First-principles data

r2SCAN meta-GGA predicts that YLu₃W₄N₁₂ (space group C2) has an electron effective mass of 1.39 m0.
rev-vdW-DF2 predicts that a neutral germanium-on-tin antisite (GeSn) (site 1 of 6) in Sn₃Ge₄ (space group Cm) (Sn-rich case, periodic cell with 42 atoms) (remark: doubtful: it includes the strain energy of another functional's geometry) has a formation enthalpy of -0.30 eV.
r2SCAN meta-GGA predicts that BaLa₂Se₃ (space group P3̄m1) has a formation energy per atom of -2.29 eV per atom.
r2SCAN meta-GGA predicts that a (101̄1)-oriented HfV₆Sn₆ surface (space group P6/mmm) (4.1 Å thick) has a calculated band gap of 0.00 eV.